DFT results

Within B2GP-PLYP-D3(BJ)//ωB97X-D3(BJ), the gas-phase dissociative electron attachment e⁻ + Ru(acac)2(cod) → Ru(acac)(cod)⁻ + acac (acac: acetylacetonato, cod: 1,5-cyclooctadiene) (remark: not checked against measurements) is found to have an Eth (thermochemical, 0 K) of 1.67 eV.
Within r2SCAN, a Na-on-Hf substitution (Na_Hf) in o-HfO2 [Pca21] is found to have a number of unpaired spins in charge state +1 of 0.0.
Within PBEsol, Sn-doped antipolar orthorhombic Pbca HfO2 with 6.25% of the cation sites occupied by Sn (film constrained in plane to the (001) net of the polar phase, biaxially strained by -2%, own lowest-energy orientation, alloy modeled by one Hf30Sn2O64 SQS) (remark: not checked against measurements) is found to have a film energy relative to the polar orthorhombic phase (Pca2_1) film of -42.7 meV per formula unit.
A surface Al atom (bonded to 3 N; 2.1 Å below the adsorbate-free surface's top heavy atom) beside reacted InMe3 (split into C2H6In (on Al and F) and CH3 (on Al)) on partially F-terminated AlN(0001) (three F to every four top Al atoms) (adsorption density 1.00 nm⁻²) was studied in PBEsol ΔSCF on r2SCAN+rVV10 geometries (remark: its lab check passed, but had no case like this; the slab has an unscreened polarization field; the slab's own field lowers the top's lines by roughly 0.55 eV against the substrate's; its calibration, in a metal, may not carry over; other products may be lower), where its Al 2p3/2 BE (vs. E_vac of the adsorbate-free surface, one-point calibration to experiment) equals 80.49 eV.
An O atom (bonded to 4 Zn; 3.52 Å from the defect) at interstitial H (charge -1; as H on metal; nearest metals Zn at 1.7 Å, Ga at 1.7 Å, Zn at 2.7 Å, Zn at 3.0 Å and Zn at 3.1 Å) in amorphous Ga-Zn oxide (Ga:Zn = 1:2) was studied in r2SCAN (remark: such values missed their lab check; a learned potential made the glass; usually not the lowest form at this charge), where its ¹⁷O QCC (C_Q) equals -1.91 MHz and its EFG asymmetry parameter η equals 0.79.
Within r2SCAN+rVV10//rev-vdW-DF2, the reaction (CH3)3CNH2* → CH3C(CH2)(CH3)NH2* + H* on Mo(110) precovered with 2.3 acac per nm² (1.75 nm² cell, acac: acetylacetonate) (remark: the same calculation in rev-vdW-DF2 missed its lab check on clean surfaces' barriers; the layer has a lower arrangement that the search missed) is found to have an activation energy from the adsorbed reactant of 0.79 eV.
An In atom (bonded to 6 O; 3.51 Å from the defect) at an O vacancy holding two H (charge 0; as two H on metals; the missing O was bonded to 1 In, 2 Ga and 1 Zn; nearest metals Ga at 2.0 Å, Ga at 2.2 Å, In at 2.3 Å, Zn at 2.8 Å and Ga at 3.4 Å) in non-crystalline In–Ga–Zn oxide with [In]:[Ga]:[Zn] = 2:3:1 was studied in r2SCAN (remark: not checked against measurements; a learned potential made the glass; with the core hole its sign may differ), where its In 1s BE shift (initial state only) vs. mean In BE of the defect-free film equals -0.40 eV and its In 1s BE shift (initial state only, same atom, defective minus pristine) equals 0.14 eV.
Within rev-vdW-DF2, CH3C(CH3)NCCHN on the Co/Si-terminated (110) surface of CoSi2 is found to have a shortest interfacial N–Co bond, adsorbate N to surface Co of 1.91 Å, a shortest interfacial C–Si bond, adsorbate C to surface Si of 1.89 Å, a shortest interfacial C–Co bond, adsorbate C to surface Co of 2.12 Å, a shortest interfacial N–Si bond, adsorbate N to surface Si of 1.78 Å, a maximum C–C bond distance in the adsorbate of 1.50 Å and a longest C–N bond in the adsorbed species of 1.39 Å.